Simulation summary

Formula & Symmetry & Case & Method & Density of states within about 0.2 eV of the Fermi level [states/eV per atom] & Mean Fermi velocity [10⁵ m/s] \\
\hline
RbN$_2$ & I4/mmm & cell parameters taken from RbO$_2$ & revPBE & 0.596 & 3.621 \\